Computed values

We ran r²SCAN+rVV10 on PCl3 on hydroxylated α-quartz SiO2(0001) with 9.7 geminal (Q2) silanols per nm² (undissociated, 0.70 molecules/nm²) and found that its shortest adsorbate-surface P(ads)···O(surf) contact (non-bonded) is 3.02 Å and its largest change in P–Cl bond distance upon adsorption is 0.017 Å.